Relaxed structures from a DFT study of interstitial O near the interface of Hf0.5Zr0.5O2/SiO2 on Si(001)

They can include metastable forms and reference structures, such as a clean host or a free molecule. Learned potentials proposed many of the starting structures, and made any amorphous part.

A periodic cell (H4Hf17O131Si122Zr16, charge -2), relaxed in r2SCAN:
290
Lattice="10.8885 0 0 0 10.8885 0 1.0861 -0.355 38.0228" pbc="T T T"
O 2.833 2.756 0.175
O 8.291 8.146 0.211
Si 4.022 3.872 0.294
Si 9.451 9.286 0.251
Si 1.577 1.749 0.432
Si 1.991 7.062 0.377
Si 4.083 9.413 0.433
Si 7.187 6.989 0.495
Si 7.497 1.816 0.575
Si 9.164 3.6 0.615
Si 0.222 8.162 1.543
Si 2.807 0.074 1.635
Si 8.473 0.039 1.718
Si 5.658 2.799 1.663
Si 3.013 5.484 1.73
Si 5.614 8.213 1.747
Si 8.288 5.407 1.808
Si 0.08 2.783 1.866
Si 4.248 1.405 2.993
Si 9.76 6.821 3.009
Si 1.5 9.552 3.009
Si 1.537 4.184 3.081
Si 4.316 6.831 3.141
Si 7.012 9.598 3.051
Si 9.756 1.32 3.209
Si 6.9 4.13 3.171
Si 5.603 0.05 4.397
Si 2.899 2.765 4.392
Si 2.881 8.215 4.401
Si 8.374 8.193 4.382
Si 0.226 -0.029 4.509
Si 8.317 2.733 4.458
Si 0.186 5.516 4.453
Si 5.614 5.493 4.549
Si 1.572 1.401 5.806
Si 6.942 1.393 5.802
Si 4.214 4.112 5.821
Si 9.698 4.123 5.793
Si 1.532 6.875 5.801
Si 7.023 6.866 5.822
Si 9.698 9.527 5.815
Si 4.25 9.573 5.78
Si 8.322 0.028 7.135
Si 2.914 0.048 7.181
Si 5.593 2.76 7.163
Si 11.063 2.757 7.152
Si 2.867 5.499 7.156
Si 8.354 5.48 7.185
Si 5.623 8.221 7.157
Si 11.054 8.187 7.187
Si 9.672 1.396 8.501
Si 1.511 4.149 8.519
Si 6.957 4.114 8.524
Si 4.25 6.839 8.511
Si 1.525 9.564 8.524
Si 6.982 9.585 8.527
Si 4.263 1.417 8.555
Si 9.698 6.842 8.567
Si 11.007 0.016 9.858
Si 5.649 0.067 9.897
Si 8.303 2.739 9.886
Si 2.891 2.817 9.874
Si 5.602 5.479 9.886
Si 11.038 5.468 9.921
Si 2.903 8.208 9.877
Si 8.32 8.219 9.907
Si 1.483 1.426 11.125
Si 1.528 6.854 11.241
Si 6.941 6.855 11.247
Si 4.302 9.573 11.213
Si 6.981 1.396 11.33
Si 4.266 4.139 11.297
Si 9.621 4.117 11.251
Si 9.65 9.587 11.305
Si 2.908 0.117 12.416
Si 10.968 2.679 12.518
Si 2.906 5.546 12.625
Si 8.26 5.496 12.623
Si 5.631 8.227 12.647
Si 11.051 8.213 12.603
Si 5.631 2.778 12.693
Si 8.284 0.01 12.761
Si 1.478 4.071 13.744
Si 1.596 9.659 13.767
Si 4.232 1.334 13.934
Si 9.675 6.856 13.956
Si 4.193 6.973 14.042
Si 9.666 1.394 14.068
Si 6.928 4.175 14.095
Si 6.95 9.507 14.198
Si 2.59 2.535 15.081
Si 10.892 5.233 15.097
Si 0.486 0.222 15.21
Si 3.219 8.812 15.223
Si 5.037 10.436 15.265
Si 8.588 3.051 15.373
Si 5.735 5.825 15.366
Si 8.188 7.861 15.518
O 1.525 1.414 15.617
O 9.781 4.16 15.662
O 6.993 6.789 15.781
H 0.818 5.888 16.143
O 3.074 3.332 16.395
O 11.162 10.255 16.59
H 5.301 -0.005 16.661
O 7.94 2.448 16.685
O 4.905 5.599 16.734
O 2.442 8.654 16.68
O 8.865 8.095 16.997
Si 1.249 9.359 17.557
O 6.136 3.589 17.753
Si 2.547 3.403 17.936
O 9.989 5.884 17.926
O 1.039 3.986 17.973
Si 5.132 4.779 18.138
Si 9.77 7.458 18.215
O 11.201 8.225 18.218
Si 7.657 3.05 18.323
O 9.383 3.302 18.357
O 2.67 1.907 18.529
Si 10.471 4.443 18.575
O 3.641 4.339 18.651
O 1.959 10.261 18.691
O 7.295 1.588 18.996
O 5.72 5.712 19.304
Si 2.095 0.773 19.511
O 7.579 4.095 19.674
O 9.047 7.648 19.677
O 0.613 1.284 19.92
O 6.711 10.068 19.969
O 10.717 4.777 20.14
Si 7.518 0.594 20.214
O 9.132 0.313 20.342
Si 6.606 5.06 20.61
O 2.999 0.587 20.833
Si 10.383 1.035 21.03
O 6.519 6.675 21.331
Si 9.327 7.994 21.253
Hf 6.119 8.728 21.267
O 5.434 4.153 21.425
O 10.521 8.989 21.427
O 7.14 1.183 21.674
O 3.348 5.717 21.713
Zr 9.812 4.475 21.808
O 7.843 4.838 21.843
O 10.053 2.415 21.887
O 4.246 8.205 21.948
O 7.981 8.581 22.049
O 1.646 7.667 22.141
O 2.995 3.132 22.166
Si 4.061 4.342 22.195
O 9.592 6.667 22.211
O 11.002 0.27 22.334
Si 3.106 7.144 22.395
O 5.504 10.222 22.581
Hf 3.234 1.042 22.741
O 11.384 4.774 23.128
Zr 0.769 9.221 23.07
Zr 7.624 6.468 23.186
O 2.648 9.976 23.251
Hf 6.658 0.802 23.538
O 4.978 1.902 23.584
O 1.666 1.815 23.681
Hf 10.499 1.541 23.933
O 3.965 4.547 23.883
O 6.531 4.941 24.012
O 5.924 7.52 24.018
O 8.485 1.888 24.051
O 8.991 4.761 24.08
O 3.382 7.162 24.078
Zr 4.525 9.137 24.094
Hf 1.941 3.824 24.154
Zr 10.472 6.043 24.702
O 11.536 7.864 24.669
O 8.721 7.366 24.795
O 10.73 10.644 24.78
O 6.286 10.102 24.923
O 3.747 0.324 25.103
Zr 7.617 3.563 25.087
Hf 5.104 5.916 25.054
O 11.085 3.039 25.267
O 1.441 5.475 25.444
O 6.635 1.641 25.572
Zr 4.596 2.207 25.72
O 2.755 3.012 25.918
Hf 2.185 7.31 26.023
O 3.754 8.739 26.041
O 5.642 3.992 26.099
O 6.699 6.31 26.441
O 8.689 9.726 26.536
O 3.788 6.023 26.571
O 9.873 6.02 26.638
Zr 6.906 -0.248 26.774
Hf 8.356 7.546 26.764
Hf 10.589 10.433 26.803
O 1.517 0.781 26.945
O 1.32 9.117 26.912
Zr 3.096 10.464 26.914
O 8.055 3.74 27.01
O 9.978 1.462 27.105
Hf 0.979 2.72 27.149
O 4.747 0.916 27.401
O 6.547 8.835 27.634
Zr 6.532 4.913 27.971
O 1.879 6.84 28.08
O 10.003 7.936 28.092
O 7.328 1.123 28.251
O 10.452 3.911 28.254
O 2.287 3.745 28.37
Hf 8.936 2.497 28.457
Zr 3.387 5.473 28.544
O 4.919 3.693 28.626
O 8.096 6.139 28.611
Hf 10.026 5.868 28.768
O 5.227 6.426 28.942
O 2.838 9.661 28.93
O 10.659 10.338 28.928
Zr 0.863 8.511 29.025
Zr 5.634 1.862 29.26
Hf 5.8 8.349 29.444
O 0.934 1.866 29.466
O 7.333 3.433 29.492
O 5.425 10.476 29.747
O 3.746 1.484 29.976
O 11.091 6.94 30.206
Hf 2.387 2.961 30.259
O 9.28 1.85 30.37
O 2.866 5.116 30.448
O 7.405 8.207 30.453
Hf 3.607 10.345 30.584
Zr 10.917 0.479 30.661
O 9.584 4.635 30.82
O 4.449 8.473 30.996
O 0.977 9.356 30.971
O 5.882 2.47 31.352
Zr 7.954 3.229 31.477
O 2.003 0.845 31.707
O 1.088 3.656 31.756
Si 10.614 4.485 32.038
Si 7.738 8.413 32.014
O 3.549 3.381 32.13
O 7.106 4.943 32.163
Hf 11.192 7.855 32.189
O 9.199 7.858 32.291
O 9.918 0.089 32.406
O 2.42 7.218 32.352
O 7.491 9.959 32.405
Zr 2.542 5.176 32.538
Si 4.862 2.598 32.607
O 11.252 5.807 32.704
O 7.846 1.711 32.763
O 3.261 9.841 32.815
O 6.54 7.602 32.856
Si 8.441 0.243 33.027
O 4.762 5.953 33.046
Hf 4.092 7.959 33.023
Si 2.787 0.474 33.094
O 4.288 1.141 33.054
O 9.802 3.595 33.173
Si 6.408 5.95 33.176
O 5.451 3.341 33.947
O 11.223 8.707 34.006
O 1.949 0.778 34.415
O 2.451 5.214 34.521
O 7.211 5.837 34.6
O 8.271 0.06 34.658
Si 10.006 3.445 34.819
O 3.445 7.633 34.91
O 11.526 2.889 35.184
O 9.28 7.469 35.341
O 8.816 2.514 35.365
O 3.497 2.552 35.449
O 9.656 4.914 35.394
Si 10.778 8.146 35.434
Si 1.97 1.957 35.533
Si 5.122 2.815 35.463
Si 2.468 6.479 35.524
Si 7.824 1.254 35.646
O 6.213 1.593 35.623
Si 8.505 6.064 35.56
O 11.849 7.004 35.845
O 5.44 3.82 36.718
O 10.805 9.238 36.681
O 1.866 1.273 37.007
O 2.89 5.908 36.999
O 7.872 6.011 37.063
O 8.152 0.8 37.159
H 5.814 9.636 37.247
H 10.748 3.671 37.315
O 4.082 7.928 37.984

A periodic cell (H4Hf17O131Si122Zr16), relaxed in r2SCAN:
290
Lattice="10.8885 0 0 0 10.8885 0 1.0861 -0.355 38.0228" pbc="T T T"
O 2.838 2.74 0.174
O 8.301 8.128 0.216
Si 4.027 3.856 0.289
Si 9.457 9.271 0.253
Si 1.58 1.734 0.423
Si 2.001 7.05 0.373
Si 4.096 9.398 0.436
Si 7.195 6.971 0.493
Si 7.505 1.8 0.566
Si 9.174 3.583 0.611
Si 0.232 8.148 1.543
Si 2.813 0.059 1.631
Si 8.478 0.023 1.718
Si 5.666 2.781 1.658
Si 3.02 5.467 1.729
Si 8.298 5.389 1.806
Si 5.624 8.194 1.753
Si 0.087 2.765 1.867
Si 4.258 1.386 2.99
Si 9.771 6.803 3.006
Si 1.512 9.534 3.01
Si 1.546 4.165 3.083
Si 4.325 6.811 3.145
Si 7.022 9.58 3.056
Si 9.762 1.301 3.213
Si 6.911 4.109 3.168
Si 5.612 0.034 4.4
Si 2.912 2.745 4.393
Si 2.892 8.197 4.407
Si 8.389 8.173 4.384
Si 8.324 2.715 4.464
Si 0.195 5.499 4.457
Si 0.238 10.841 4.511
Si 5.629 5.471 4.55
Si 1.587 1.38 5.81
Si 6.949 1.375 5.812
Si 4.232 4.087 5.823
Si 9.708 4.106 5.798
Si 7.039 6.844 5.824
Si 1.544 6.856 5.81
Si 9.715 9.504 5.82
Si 4.263 9.555 5.786
Si 8.338 0.009 7.134
Si 2.928 0.028 7.194
Si 5.598 2.736 7.185
Si 11.079 2.741 7.151
Si 2.889 5.476 7.155
Si 8.364 5.46 7.198
Si 5.642 8.201 7.158
Si 11.069 8.168 7.203
Si 9.689 1.379 8.495
Si 1.537 4.125 8.519
Si 6.965 4.092 8.541
Si 4.271 6.817 8.509
Si 1.545 9.546 8.544
Si 7.002 9.564 8.528
Si 4.265 1.392 8.588
Si 9.714 6.817 8.583
Si 5.672 0.034 9.908
Si 11.022 0.013 9.866
Si 8.325 2.714 9.888
Si 2.878 2.79 9.913
Si 11.079 5.443 9.922
Si 5.606 5.46 9.902
Si 2.933 8.178 9.884
Si 8.337 8.206 9.918
Si 1.462 1.405 11.191
Si 9.677 4.072 11.24
Si 4.335 9.53 11.227
Si 7.016 1.36 11.334
Si 4.257 4.127 11.321
Si 1.561 6.829 11.253
Si 6.953 6.84 11.253
Si 9.679 9.582 11.306
Si 2.93 0.075 12.412
Si 10.923 2.642 12.627
Si 8.365 5.506 12.559
Si 11.105 8.227 12.587
Si 5.633 2.728 12.666
Si 2.887 5.511 12.686
Si 5.66 8.194 12.698
Si 8.301 -0.032 12.788
Si 1.436 4.044 13.835
Si 1.647 9.631 13.802
Si 4.246 1.294 13.915
Si 6.933 4.239 13.935
Si 9.725 6.888 13.918
Si 4.17 6.968 14.095
Si 9.669 1.25 14.211
Si 6.998 9.479 14.249
Si 2.618 2.488 15.076
Si 10.868 5.301 15.137
Si 5.853 5.839 15.205
Si 0.563 0.164 15.286
Si 3.272 8.823 15.276
Si 5.084 10.436 15.28
O 8.748 1.986 15.412
Si 8.294 7.825 15.561
O 1.567 1.393 15.69
Si 8.285 3.515 15.7
O 9.598 4.444 15.798
O 7.042 6.799 15.78
H 0.819 5.948 16.168
O 3.258 3.251 16.351
O 5.376 5.083 16.572
H 5.327 0.028 16.671
O 11.245 10.213 16.676
O 2.558 8.673 16.762
O 9.027 7.842 17.044
O 7.489 3.558 17.323
Si 1.345 9.334 17.64
Si 3.055 3.207 17.948
Si 5.899 4.316 17.856
O 10.382 5.768 18.114
O 10.034 3.181 18.201
O 1.72 4.102 18.286
Si 9.968 7.328 18.297
O 11.337 8.173 18.287
O 2.883 1.712 18.479
O 4.578 3.61 18.462
Si 11.054 4.407 18.744
Si 8.507 2.973 18.754
O 1.981 10.205 18.83
O 7.666 1.593 18.881
O 6.585 5.109 19.035
Si 2.215 0.738 19.577
O 9.219 7.537 19.735
O 6.844 10.165 19.911
O 0.787 1.422 19.955
Si 7.703 0.621 20.228
O 8.503 3.656 20.169
O 11.021 4.647 20.323
O 9.321 0.415 20.352
O 5.749 7.061 20.394
Si 6.278 5.552 20.572
O 3.128 0.554 20.875
Si 10.557 1.142 21.077
Hf 5.939 8.89 21.134
O 5.258 4.487 21.274
Si 9.232 7.896 21.328
O 7.61 5.552 21.487
O 7.214 1.219 21.636
Zr 9.628 4.501 21.704
O 3.128 5.829 21.678
O 10.101 9.12 21.776
O 7.683 8.235 21.903
O 10.144 2.458 21.98
O 4.151 8.315 22.025
O 2.979 3.151 22.066
Si 3.889 4.465 22.127
O 1.53 7.839 22.068
O 11.203 0.34 22.319
O 9.641 6.636 22.309
Si 2.966 7.264 22.39
O 5.364 10.378 22.545
Hf 3.252 1.057 22.799
O 11.303 4.722 23.131
Zr 0.672 9.299 23.154
O 2.594 10.021 23.34
Zr 7.6 6.549 23.379
Hf 6.62 0.854 23.53
O 4.973 2.001 23.595
O 1.698 1.867 23.744
O 3.871 4.639 23.796
O 8.876 4.795 23.931
O 6.463 4.934 23.887
Hf 10.508 1.612 23.954
O 8.462 1.941 24.029
O 5.86 7.507 23.985
O 3.278 7.222 24.058
Zr 4.463 9.198 24.089
Hf 1.893 3.865 24.161
Zr 10.466 6.031 24.643
O 11.493 7.86 24.682
O 10.672 -0.212 24.758
O 8.741 7.433 24.793
O 6.335 10.108 24.835
Hf 5.04 5.895 25.013
O 3.807 0.337 25.088
Zr 7.553 3.574 25.061
O 11.045 3.073 25.295
O 1.411 5.493 25.428
O 6.612 1.642 25.562
Zr 4.566 2.21 25.781
O 2.745 3.051 25.931
O 5.609 4.014 26.005
Hf 2.157 7.325 26.018
O 3.743 8.753 26.033
O 6.724 6.274 26.342
O 3.767 6.03 26.539
O 8.68 9.722 26.54
O 9.829 5.996 26.587
Zr 6.887 10.625 26.741
Hf 8.353 7.546 26.794
Hf 10.574 10.44 26.804
O 1.517 0.781 26.892
O 1.304 9.119 26.902
Zr 3.078 10.452 26.933
O 8.024 3.728 26.97
O 9.977 1.46 27.099
Hf 0.972 2.716 27.176
O 4.738 0.879 27.405
O 6.535 8.812 27.6
Zr 6.52 4.912 27.932
O 1.884 6.846 28.073
O 9.999 7.907 28.074
O 7.321 1.107 28.215
O 10.428 3.906 28.238
Hf 8.912 2.488 28.442
O 2.271 3.754 28.38
O 4.926 3.647 28.517
Zr 3.375 5.472 28.538
O 8.075 6.147 28.572
Hf 10.011 5.853 28.761
O 5.233 6.407 28.893
O 2.822 9.674 28.921
O 10.644 10.325 28.908
Zr 0.852 8.502 29.028
Zr 5.64 1.849 29.256
O 0.941 1.853 29.426
Hf 5.796 8.339 29.433
O 7.32 3.438 29.466
O 5.432 10.465 29.733
O 3.751 1.482 29.961
O 11.086 6.925 30.185
O 9.277 1.852 30.34
Hf 2.382 2.948 30.264
O 2.917 5.097 30.44
O 7.399 8.191 30.437
Zr 10.909 0.476 30.648
Hf 3.616 10.343 30.58
O 9.57 4.647 30.795
O 4.438 8.458 30.964
O 0.953 9.352 30.957
O 5.866 2.49 31.33
Zr 7.943 3.237 31.469
O 1.994 0.851 31.685
O 1.073 3.669 31.72
Si 10.599 4.493 32.018
Si 7.731 8.405 32.001
O 3.524 3.361 32.14
O 7.1 4.944 32.154
Hf 11.183 7.853 32.197
O 2.415 7.211 32.335
O 9.193 7.851 32.274
O 9.909 0.094 32.38
O 7.487 9.955 32.377
Zr 2.535 5.171 32.539
Si 4.854 2.592 32.6
O 7.832 1.706 32.729
O 11.243 5.807 32.694
O 6.53 7.599 32.841
O 3.247 9.834 32.778
Si 8.43 0.24 33.008
O 4.291 1.12 33.017
O 4.756 5.948 33.038
Hf 4.084 7.952 33.017
Si 2.782 0.471 33.075
O 9.792 3.593 33.147
Si 6.402 5.949 33.174
O 5.449 3.327 33.937
O 11.215 8.704 34.003
O 1.95 0.771 34.399
O 2.449 5.212 34.513
O 8.264 0.057 34.635
O 7.207 5.837 34.594
Si 10.003 3.438 34.799
O 3.439 7.63 34.894
O 11.525 2.881 35.161
O 8.813 2.505 35.34
O 9.278 7.462 35.336
O 3.497 2.54 35.435
O 9.654 4.907 35.374
Si 10.773 8.139 35.435
Si 1.969 1.949 35.521
Si 5.123 2.803 35.458
Si 2.466 6.475 35.521
Si 7.825 1.246 35.635
O 6.214 1.583 35.615
Si 8.504 6.056 35.554
O 11.848 6.998 35.837
O 5.44 3.807 36.714
O 10.806 9.228 36.683
O 1.866 1.268 36.997
O 2.894 5.903 36.991
O 8.165 0.792 37.146
O 7.88 5.995 37.06
H 10.759 3.655 37.311
H 5.834 9.622 37.255
O 4.097 7.912 37.985

A periodic cell (H4Hf17O131Si122Zr16, charge -1, net moment 1 μB), relaxed in r2SCAN:
290
Lattice="10.8885 0 0 0 10.8885 0 1.0861 -0.355 38.0228" pbc="T T T"
O 2.854 2.75 0.212
Si 9.466 9.282 0.243
Si 4.034 3.875 0.271
Si 2.01 7.055 0.349
O 8.317 8.134 0.262
Si 1.589 1.745 0.413
Si 4.114 9.407 0.413
Si 7.513 1.812 0.548
Si 7.203 6.978 0.487
Si 9.191 3.595 0.595
Si 0.249 8.157 1.54
Si 2.834 0.067 1.62
Si 8.489 0.037 1.714
Si 5.681 2.798 1.655
Si 3.03 5.478 1.726
Si 5.637 8.208 1.748
Si 8.315 5.392 1.802
Si 0.098 2.776 1.864
Si 4.277 1.394 2.974
Si 9.79 6.807 2.992
Si 1.532 9.541 2.994
Si 7.04 9.587 3.041
Si 1.564 4.17 3.067
Si 4.341 6.819 3.128
Si 9.78 1.308 3.198
Si 6.929 4.116 3.161
Si 5.633 0.039 4.389
Si 2.93 2.749 4.384
Si 0.214 5.499 4.447
Si 2.911 8.203 4.395
Si 8.406 8.177 4.374
Si 8.347 2.718 4.453
Si 5.643 5.478 4.539
Si 0.257 10.845 4.497
Si 1.604 1.38 5.791
Si 6.98 1.372 5.789
Si 4.251 4.093 5.808
Si 9.733 4.102 5.781
Si 7.056 6.846 5.806
Si 1.568 6.854 5.786
Si 9.736 9.507 5.8
Si 4.286 9.555 5.766
Si 8.361 0.004 7.126
Si 0.21 2.734 7.144
Si 2.908 5.481 7.149
Si 5.659 8.199 7.148
Si 2.948 0.025 7.17
Si 5.633 2.737 7.152
Si 8.388 5.457 7.174
Si 0.204 8.166 7.176
Si 4.31 1.385 8.534
Si 9.713 1.367 8.489
Si 1.558 4.121 8.499
Si 6.995 4.089 8.509
Si 4.292 6.819 8.505
Si 9.741 6.813 8.545
Si 1.568 9.537 8.511
Si 7.023 9.554 8.512
Si 5.687 0.028 9.887
Si 11.053 -0.016 9.852
Si 8.338 2.709 9.874
Si 2.947 2.788 9.852
Si 11.091 5.445 9.9
Si 5.644 5.45 9.883
Si 2.947 8.19 9.88
Si 8.363 8.183 9.889
Si 1.559 1.386 11.094
Si 9.676 4.086 11.21
Si 1.578 6.823 11.229
Si 6.988 6.824 11.235
Si 4.351 9.542 11.224
Si 7.015 1.358 11.309
Si 4.308 4.103 11.287
Si 9.696 9.539 11.282
Si 2.966 0.101 12.441
Si 11.049 2.654 12.463
Si 2.954 5.513 12.622
Si 8.335 5.467 12.598
Si 11.098 8.17 12.598
Si 8.316 -0.046 12.725
Si 5.661 2.727 12.687
Si 5.681 8.18 12.661
Si 1.511 4.052 13.726
Si 1.664 9.601 13.75
Si 9.775 1.313 13.949
Si 4.266 1.325 13.99
Si 6.997 4.131 14.033
Si 9.729 6.811 13.957
Si 4.251 6.906 14.057
Si 6.994 9.474 14.194
Si 2.586 2.543 15.121
Si 10.933 5.184 15.127
Si 0.547 0.156 15.201
Si 8.701 2.968 15.201
Si 3.268 8.749 15.232
Si 5.083 10.396 15.285
Si 5.823 5.745 15.37
Si 8.24 7.824 15.51
O 1.543 1.381 15.593
O 9.826 4.076 15.651
O 7.039 6.755 15.766
H 0.829 5.793 16.218
O 2.917 3.404 16.437
O 8.092 2.202 16.479
O 11.215 10.196 16.571
H 5.366 -0.076 16.685
O 5.067 5.388 16.748
O 2.459 8.558 16.654
O 8.937 8.051 16.959
Si 1.297 9.299 17.562
O 6.42 3.545 17.898
Si 7.799 2.695 18.019
Si 2.503 3.379 18.026
O 10.017 5.869 18.045
O 1 3.979 18.207
Si 5.262 4.636 18.186
O 11.231 8.194 18.227
Si 9.783 7.456 18.252
O 2.605 1.852 18.494
O 9.168 3.44 18.459
O 2.068 10.196 18.641
O 3.772 4.18 18.659
O 7.407 1.404 18.848
Si 10.412 4.462 18.81
O 5.863 5.591 19.323
Si 2.053 0.707 19.499
O 8.977 7.739 19.622
O 11.384 1.074 19.755
O 6.572 10.05 19.912
Si 7.454 0.509 20.201
O 9.043 0.157 20.371
O 10.522 4.657 20.37
O 2.919 0.624 20.831
Si 6.298 5.216 20.867
Si 10.337 0.904 20.969
O 7.719 4.506 21.037
Si 9.186 7.957 21.239
Hf 5.962 8.803 21.308
O 6.97 1.305 21.494
O 5.204 4.159 21.457
O 6.305 6.684 21.546
O 10.39 8.895 21.552
O 10.002 2.302 21.737
O 3.244 5.795 21.705
O 4.103 8.27 21.872
Zr 9.461 4.298 22.049
O 7.843 8.577 22
O 9.251 6.555 22.075
O 2.757 3.202 22.167
Si 3.83 4.388 22.249
O 1.517 7.666 22.243
O 11.049 0.232 22.261
Si 3.006 7.216 22.424
O 5.573 10.219 22.626
Hf 3.034 1.1 22.782
O 11.157 4.774 23.207
Zr 0.68 9.272 23.152
O 2.599 9.993 23.217
Zr 7.566 6.808 23.424
Hf 6.834 0.853 23.451
O 4.78 1.894 23.562
O 8.459 2.737 23.644
O 1.445 1.831 23.666
O 8.616 0.187 23.759
Hf 10.2 1.445 23.837
O 6.397 5.125 23.805
O 3.788 4.596 23.901
O 8.778 5.167 24.056
O 3.347 7.226 24.088
Hf 1.735 3.794 24.178
O 5.844 7.706 24.15
Zr 4.417 9.297 24.169
O 10.954 -0.227 24.834
Zr 10.458 6.127 24.762
O 8.765 7.638 24.849
O 11.511 7.901 24.76
Hf 4.986 5.974 25.004
O 6.044 10.293 25.027
O 3.543 0.347 25.119
Zr 7.488 3.821 25.054
O 10.937 3.033 25.289
O 6.73 1.811 25.397
O 1.382 5.495 25.491
Zr 4.562 2.236 25.585
O 2.688 2.992 25.882
O 5.529 4.076 25.987
Hf 2.151 7.358 26.086
O 3.702 8.792 26.097
O 6.747 6.292 26.325
O 3.761 6.086 26.585
O 9.781 6.052 26.649
O 8.711 9.791 26.561
Zr 6.947 -0.146 26.711
Hf 8.328 7.662 26.827
Hf 10.614 10.489 26.784
O 7.965 3.795 27.021
O 1.305 9.148 26.987
Zr 3.085 10.543 26.968
O 1.499 0.834 27.096
O 9.926 1.489 27.125
Hf 0.91 2.757 27.118
O 4.774 0.991 27.323
O 6.591 8.895 27.613
Zr 6.5 4.989 27.949
O 1.826 6.848 28.11
O 9.965 7.951 28.124
O 7.277 1.198 28.227
O 10.4 3.959 28.258
Hf 8.879 2.56 28.437
O 2.236 3.77 28.373
Zr 3.352 5.487 28.542
O 4.886 3.766 28.575
O 8.031 6.207 28.631
Hf 9.968 5.905 28.782
O 5.187 6.502 28.909
O 2.806 9.666 28.986
O 10.622 10.354 28.956
Zr 0.831 8.551 29.055
Zr 5.585 1.928 29.195
Hf 5.789 8.411 29.411
O 0.845 1.925 29.532
O 7.273 3.493 29.493
O 5.392 10.514 29.701
O 3.701 1.515 29.926
O 11.043 6.961 30.234
Hf 2.337 2.979 30.252
O 9.189 1.874 30.366
O 2.859 5.135 30.457
O 7.374 8.248 30.457
Hf 3.604 10.385 30.592
Zr 10.855 0.504 30.661
O 9.54 4.656 30.843
O 4.468 8.52 31.014
O 0.918 9.382 31.005
O 5.838 2.486 31.331
Zr 7.905 3.239 31.457
O 1.99 0.863 31.709
O 1.06 3.698 31.768
Si 7.696 8.451 32.017
O 3.508 3.39 32.143
Si 10.577 4.51 32.053
O 7.085 4.962 32.179
Hf 11.146 7.87 32.185
O 2.394 7.237 32.347
O 9.156 7.906 32.323
O 9.87 0.135 32.425
O 7.434 9.997 32.41
Zr 2.508 5.196 32.522
Si 4.832 2.612 32.591
O 11.209 5.829 32.734
O 7.785 1.75 32.806
O 3.237 9.855 32.836
O 6.51 7.627 32.867
Si 8.388 0.277 33.026
Hf 4.072 7.978 32.999
Si 2.766 0.488 33.092
O 4.269 1.156 33.065
O 4.739 5.969 33.059
O 9.789 3.599 33.193
Si 6.384 5.975 33.176
O 5.428 3.351 33.94
O 11.219 8.715 34.023
O 1.934 0.797 34.422
O 2.424 5.218 34.525
O 7.192 5.863 34.611
O 8.238 0.067 34.664
Si 9.991 3.453 34.823
O 3.434 7.649 34.922
O 11.51 2.903 35.22
O 8.815 2.52 35.408
Si 5.108 2.829 35.445
O 9.639 4.917 35.42
O 9.277 7.477 35.381
Si 10.779 8.145 35.435
Si 1.958 1.974 35.527
O 3.485 2.568 35.483
Si 2.461 6.489 35.506
Si 7.807 1.265 35.638
Si 8.493 6.072 35.551
O 6.198 1.615 35.652
O 11.851 7.018 35.891
O 5.432 3.837 36.713
O 10.801 9.248 36.692
O 1.866 1.281 37.013
O 2.898 5.901 36.99
O 7.866 6.014 37.072
O 8.133 0.791 37.161
H 5.851 9.623 37.231
H 10.8 3.693 37.317
O 4.112 7.918 37.998
